DFT results

* orthorhombic Ga₃InSr in Cmcm: DFT-r2SCAN states at the Fermi level per eV per atom of its element (Sr 4d) 0.40, states at the Fermi level per eV per atom of its element (In 5s) 0.067, states at the Fermi level per eV per atom of its element (In 5p) 0.20, states at the Fermi level per eV per atom of its element (Ga 4s) 0.021, states at the Fermi level per eV per atom of its element (Ga 4p) 0.22
* La3FeAl3Ge2 in P-62m: DFT-r2SCAN resistivity times mean free path along worst axis 277 ×10⁻¹⁶ Ω m²
* orthorhombic NpZnKSe₃ in Cmcm, 237Np Mössbauer parameters: r2SCAN+rVV10 isomer shift against NpAl2 (Np) 24 mm/s
* tetragonal ZnRh₄Sc₅ in P4/mmm: DFT-r2SCAN electrons per atom (filled shells, Sc 3d) 1.8, band centre from the Fermi level (filled shells, Sc 3d) -2.45 eV, electrons per atom (filled shells, Rh 4d) 8.4, band centre from the Fermi level (filled shells, Rh 4d) -2.91 eV, electrons per atom (filled shells, Zn 3d) 9.9, band centre from the Fermi level (filled shells, Zn 3d) -7.32 eV
* KPt4B4 in I4/m: DFT-r2SCAN interband ε2 (0.5 eV) 42, interband ε2 (0.75 eV) 37, interband ε2 (1 eV) 27, interband ε2 (1.25 eV) 22, interband ε2 (1.5 eV) 22, interband ε2 (2 eV) 13
* monoclinic Bi₆Y₅Ca in C2/m: r2SCAN+rVV10 reflectance (450 nm) 36 %, reflectance (550 nm) 34 %, reflectance (633 nm) 35 %, reflectance (650 nm) 35 %
* Mn(NH3)2Br2 in C2/m: r2SCAN+U+rVV10 shifted to the HSE06 gap refractive index at 589 nm (at 9° from a) 1.72, refractive index at 589 nm (along b) 1.81, refractive index at 589 nm (nearly perpendicular to the ab plane) 1.82
* tetragonal Ag₂BaF₄ in I4₁/a: DFT-HSE06 calculated least direct gap 3.40 eV, calculated band gap with spin-orbit coupling 3.36 eV
* orthorhombic LiCsO in Cmce: r2SCAN+rVV10 shifted to the HSE06 gap refractive index at 589 nm (along a) 1.98, refractive index at 589 nm (along b) 1.86, refractive index at 589 nm (along c) 1.85
* orthorhombic Pt₆PdNi₅ in Cmmm: DFT-r2SCAN electrons per atom (filled shells, Ni 3d) 8.7, band centre from the Fermi level (filled shells, Ni 3d) -2.10 eV, electrons per atom (filled shells, Pd 4d) 9.3, band centre from the Fermi level (filled shells, Pd 4d) -3.10 eV, electrons per atom (filled shells, Pt 5d) 9.0, band centre from the Fermi level (filled shells, Pt 5d) -3.61 eV
* ThMo2Si2C in P4/mmm: DFT-r2SCAN states at Fermi level with spin-orbit coupling 0.43 per eV per atom
* triclinic AuS₃Br in P1: r2SCAN+rVV10 volume 25.8 Å³/atom
* tetragonal NiFeScP₂ in I4̄m2: DFT-r2SCAN formation energy -0.92 eV/atom
* Y2ScCrS6 in P21/c: DFT-r2SCAN largest spin moment within a sphere 2.70 μB, best other order less best altermagnet -0.7 meV per magnetic atom
* tetragonal AlRh₄Mg₃ in P4/mmm: DFT-r2SCAN formation energy -0.67 eV/atom
* tetragonal TaAlPtO₆ in P4₂nm: DFT-r2SCAN field gradient Vzz (Al) -0.53 ×10²¹ V/m², field gradient's asymmetry (Al) 0.82, quadrupole coupling size (Al) 1.90 MHz, highest NQR line (Al) 0.516 MHz, field gradient Vzz (Ta) -12.6 ×10²¹ V/m², field gradient's asymmetry (Ta) 0.58
* tetragonal Ag₅Mg₃ in P4/mmm: DFT-r2SCAN formation energy -0.16 eV/atom
* rhombohedral AgTiB in R3m: DFT-r2SCAN nearest neighbours (B–B) 1.74 Å, nearest neighbours (Ti–B) 2.33 Å, nearest neighbours (Ti–Ag) 2.88 Å
* monoclinic SnTl₂S₃ in C2/m: r2SCAN+rVV10 bulk over shear modulus 2.65, longitudinal sound speed 2.57 km/s, transverse sound speed 1.29 km/s, mean sound speed 1.45 km/s, Debye temperature 143 K, minimum lattice thermal conductivity 0.32 W/(m K)
* MgCu5In2 in P4/mmm: DFT-r2SCAN colour CIELAB (L*) 77, colour CIELAB (a*) -4, colour CIELAB (b*) -8, colour CIELAB (C*) 9
* orthorhombic Al₄Au₂Ca in Pnma: DFT-r2SCAN resistivity times mean free path along worst axis 62.2 ×10⁻¹⁶ Ω m²
* triclinic C₁₂H₁₀Cu₃N₃₆O₂ in P1̄: r2SCAN+rVV10 other spins edge below the valence band top 0.31 eV, other spins edge above the conduction band bottom 0.47 eV
* cubic ordered Ba₀.₅Ca₀.₅Sn₂ in F4̄3m: DFT-r2SCAN reflectance (450 nm) 55 %, reflectance (550 nm) 68 %, reflectance (633 nm) 75 %, reflectance (650 nm) 76 %
* monoclinic AuRbH₄ in C2/c: DFT-r2SCAN electron density of states mass 1.8 m_e, effective density of conduction states at 300 K 6.2e+19 per cm³, distance to the next conduction band 0.84 eV, hole mass 1.0 m_e, hole density of states mass 1.3 m_e, effective density of valence states at 300 K 3.6e+19 per cm³